{"formula": "clean Cu(100) single-crystal surface", "case": "ordered monolayer of the alkyne C12H5F17 (R-C≡CH → RCC* + ½ H2, R = 1H,1H,2H,2H-perfluorodecyl), 2.25 molecules per nm², 1 per cell", "xc": "rev-vdW-DF2", "remark": "this kind of calculation missed its lab check; such tilts were far too large", "angle between the chain axis and the surface normal [deg]": 58}
{"formula": "clean Ni(111) single-crystal surface", "case": "ordered monolayer of the phosphonic acid C12H27O3P (R-PO(OH)2 → RPO3H* + ½ H2, R = dodecyl), 3.21 molecules per nm², 1 per cell", "xc": "rev-vdW-DF2", "remark": "this kind of calculation missed its lab check; such tilts were far too large", "angle between the chain axis and the surface normal [deg]": 56}
{"formula": "clean Ir(111) single-crystal surface", "case": "ordered monolayer of the carboxylic acid C13H26O2 (R-COOH → RCOO* + ½ H2, R = dodecyl), 5.24 molecules per nm², 1 per cell", "xc": "rev-vdW-DF2", "remark": "this kind of calculation missed its lab check; such tilts were far too large", "angle between the chain axis and the surface normal [deg]": 5}
{"formula": "clean Ta(110) single-crystal surface", "case": "ordered monolayer of the carboxylic acid C12H24O2 (R-COOH → RCOO* + ½ H2, R = undecyl), 4.35 molecules per nm², 1 per cell", "xc": "rev-vdW-DF2", "remark": "this kind of calculation missed its lab check; such tilts were far too large; a carboxylate has bent over, and binds through its carbon too", "angle between the chain axis and the surface normal [deg]": 38}
{"formula": "bare β-Mo2N(001)", "case": "ordered monolayer of the carboxylic acid C9H18O2 (R-COOH → RCOO* + ½ H2, R = octyl), 5.54 molecules per nm², 1 per cell", "xc": "rev-vdW-DF2", "remark": "this kind of calculation missed its lab check; r2SCAN+rVV10's magnetism here may be an artefact; such tilts were far too large", "angle between the chain axis and the surface normal [deg]": 23}
{"formula": "hydroxylated m-HfO2(-111) surface, 2.3 terminal OH groups and 2.3 bridging OH groups per nm²", "case": "ordered monolayer of the aminosilane C16H37NSi (O-H* + R-SiMe2(NMe2) → O-SiMe2R* + HNMe2, R = dodecyl), 2.29 molecules per nm², 1 per cell", "xc": "rev-vdW-DF2", "remark": "this kind of calculation missed its lab check; such tilts were far too large", "angle between the chain axis and the surface normal [deg]": 66}